Lu2Ge2Te7 (#12); PET-OMAD-S (machine-learned potential) (remark: without LO-TO splitting); highest-frequency Γ mode without LO–TO splitting: 200 cm⁻¹
Ti3MoIr4 (R-3m); MACE-MPA-0 (machine-learned potential) (remark: without LO-TO splitting); highest-frequency Γ mode without LO–TO splitting: 287 cm⁻¹
UPt (#63), under biaxial strain of +2.4% in the (001) plane; TM; electronic density of states near the Fermi level (within about 0.2 eV): 1.946 states/eV per atom; Fermi velocity averaged over the Fermi surface: 1.650 10⁵ m/s; spin polarisation near the Fermi level: 39.97 %
Sc4AsSe3 (#139); SevenNet-0 (machine-learned potential); lowest optical phonon frequency at Γ (imaginary shown as negative): 63.16 cm⁻¹
Mn3Sn (#194), under 2 GPa; MACE-MPA-0 (machine-learned potential); mean atomic volume: 14 Å³/atom
TaNb3Fe8 (#160), spin-unpolarized; HSE06; computed energy gap: 0.0 eV
InGa2 (I4/mmm); r²SCAN; heat of formation: 0.1 eV per atom
MgLa2Cu3Al4 (#115); r²SCAN; Hill-averaged shear modulus GH: 38.43 GPa; E_Hill: 99.07 GPa; c11: 124.8 GPa; c12: 48.46 GPa; c13: 63.41 GPa; c33: 104.2 GPa